DFT results

| Crystal | Symmetry | System | Method | Azimuthally averaged tensile surface stress [N/m] |
|---|---|---|---|---|
| Pt2Ga3 | P-3m1 | (01-11) surface, ending in Ga over Pt | r2SCAN meta-GGA | 1.3 |
| CeCu2Ge2 | I4/mmm | (0 0 1)-oriented surface, outermost layer a half layer of Ce, subsurface Ge | r2SCAN meta-GGA | 0.3 |
| rock-salt CaSe | - | (1 0 0)-oriented surface, outermost layer CaSe, subsurface CaSe | r2SCAN+rVV10 | 1.0 |
| C14 HfAl2 | P6_3/mmc | (10-10)-oriented surface, outermost layer Hf2Al, subsurface 2 Al | r2SCAN meta-GGA | 2.0 |
| Sc3Cu4Si4 | Immm | (1 0 0)-oriented surface, outermost layer Sc3Cu4Si4, subsurface Sc3Cu4Si4 | r2SCAN meta-GGA | 1.4 |
| SrZnBi2 | I4/mmm | (0 0 1)-oriented surface, outermost layer a half layer of Bi, subsurface Sr | r2SCAN+rVV10 | -0.3 |
| CsCl-type YAu | - | (1 0 0)-oriented surface, outermost layer a half layer of Au, subsurface Y | r2SCAN meta-GGA | 0.4 |
| YNi4B | P6/mmm | (10-11) surface, ending in half a plane of Y over Ni | r2SCAN meta-GGA | 1.7 |